First-principles data

formula, symmetry, system, theory, calculated band gap [eV]
KBiTe2, R-3m, "(11-20) surface, 4.5 Å film", HSE12, 2.47
Mo5TaTi3, Cm, -, DFT-PBEsol, 0.00
Rh5NiAl6, Immm, -, HISS, 0.00
BaIn4LaSr2, I4/mmm, -, hybrid DFT (HSE06), 0.00
Co3Al4, R-3m, "(0001) surface, 12.8 Å film", hybrid DFT (HSE06), 0.00
AgPt2Sc4 (0001) surface, R-3m, slab thickness = 7.4 Å, DFT-PBEsol, 0.00
GaMgNi2 (110) surface, P4/mmm, slab thickness = 4.1 Å, HISS+SOC, 0.00
LaO2Y, -, "slab model of the (11-20) surface, ≈13-Å-thick layer with the outermost La substituted by Sc, indices in the ordered crystal's lattice basis", HSE12+SOC, 0.00
Br2I6NbTa, C2, -, HSE06+D3, 0.94
Al2OSe2, Imm2, -, hybrid DFT (HSE06), 4.21
BNZr2 (100) surface, Cmcm, slab thickness = 8.3 Å, r²SCAN+rVV10, 0.00
As2CuNa5, C2/m, -, M06-HF, 4.77